Simulation summary

crystal  case  method  remark  result
amorphous In-Ga-Zn-O (In:Ga:Zn = 4:2:3)  O atom (bonded to 3 In and 1 Zn at 2.00 to 2.29 Å), defect-free, melt-quenched sample 1  HSE06 on r²SCAN geometries  such values missed their lab check; a learned potential made the glass  ¹⁷O quadrupole coupling C_Q (eQV_zz/h) -2.19 MHz
amorphous In-Ga-Zn-O (In:Ga:Zn = 3:1:2)  O atom (bonded to 3 In and 1 Zn at 2.14 to 2.21 Å), defect-free, melt-quenched sample 1  DFT-r2SCAN  such values missed their lab check; a learned potential made the glass  ¹⁷O quadrupole coupling C_Q (eQV_zz/h) 3.50 MHz; asymmetry parameter η of the electric field gradient tensor 0.52
InGaZnO4 (amorphous, low density, 5.53 g/cm³)  O atom (bonded to 2 In and 2 Ga; 3.18 Å from the defect) at an O vacancy holding one H (charge -1; as H on metal; the missing O was bonded to 2 In and 1 Zn; nearest metals In at 2.0 Å, In at 2.1 Å, Zn at 2.7 Å, Zn at 3.5 Å and In at 3.6 Å)  DFT-r2SCAN  such values missed their lab check; a learned potential made the glass; it may ionize in a larger cell; metals trap two of the electrons, and in HSE06 such forms are almost never as stable as charge +1  ¹⁷O quadrupole coupling C_Q (eQV_zz/h) 1.76 MHz; asymmetry parameter η of the electric field gradient tensor 0.06
amorphous In-Ga-Zn-O (In:Ga:Zn = 1:3:2)  O atom (bonded to 1 In and 2 Ga; to 2 Ga and 1 Zn without the defect; 2.91 Å from the defect) at an O vacancy holding one H (charge +1; as H on metal; the missing O was bonded to 2 Ga and 1 Zn; nearest metals Ga at 2.0 Å, Ga at 2.0 Å, Zn at 2.9 Å, Ga at 3.2 Å and Ga at 3.3 Å)  LAK on r²SCAN geometries  such values missed their lab check; a learned potential made the glass  ¹⁷O quadrupole coupling C_Q (eQV_zz/h) 4.96 MHz